Simulation summary

CuBa2O2F [#166], +1% biaxial strain in the (0001) plane by r²SCAN (remark: without LO-TO splitting) -> highest Γ-point phonon frequency 639 cm⁻¹
Al3Ga4As3Sb4 [#160] by r²SCAN (remark: without LO-TO splitting) -> highest Γ-point phonon frequency 366 cm⁻¹
Y2SbO2 [#139] by HSE06 (remark: without LO-TO splitting) -> highest Γ-point phonon frequency 550 cm⁻¹
Zn3MgS4 [#115], on the lattice of CdZn3S4 by r²SCAN (remark: without LO-TO splitting) -> highest Γ-point phonon frequency 391 cm⁻¹
anti-CdI2-type Ti2O, +4.5% shear strain between [11-20] and [1-100] by BEEF-vdW (remark: without LO-TO splitting) -> highest Γ-point phonon frequency 483 cm⁻¹
Mo4NbSi [#38], +1% uniaxial strain along [001] by GGA-PBEsol (remark: without LO-TO splitting) -> highest Γ-point phonon frequency 313 cm⁻¹
Al3Co2Ni [#123] by HSE06 (remark: without LO-TO splitting) -> highest Γ-point phonon frequency 416 cm⁻¹
GaNi4Nb [#12], +1% biaxial strain in the (010) plane by r²SCAN (remark: without LO-TO splitting) -> highest Γ-point phonon frequency 298 cm⁻¹
Ga4N3As [P3m1], +3% uniaxial strain along [1-100] by r²SCAN (remark: without LO-TO splitting) -> highest Γ-point phonon frequency 646 cm⁻¹
RhAgS2 [#166] by GGA-PBEsol (remark: without LO-TO splitting) -> highest Γ-point phonon frequency 404 cm⁻¹
Cr2NbTa3 [#123] by GGA-PBEsol (remark: without LO-TO splitting) -> highest Γ-point phonon frequency 268 cm⁻¹
B3AlN3As [#8] by MACE-MPA-0 (machine-learned potential) (remark: without LO-TO splitting) -> highest Γ-point phonon frequency 770 cm⁻¹
SrB2C2 [#127] by GGA-PBEsol (remark: without LO-TO splitting) -> highest Γ-point phonon frequency 1261 cm⁻¹
CdZn3Se4 [P-4m2], +1.5% biaxial strain in the (110) plane, other dimensions held by r²SCAN (remark: without LO-TO splitting) -> highest Γ-point phonon frequency 224 cm⁻¹
SiSn [#115] by r²SCAN (remark: without LO-TO splitting) -> highest Γ-point phonon frequency 402 cm⁻¹
CdPb3S2Se2 [#160], -3% uniaxial strain along [11-20] by PET-OMAD-S (machine-learned potential) (remark: without LO-TO splitting) -> highest Γ-point phonon frequency 223 cm⁻¹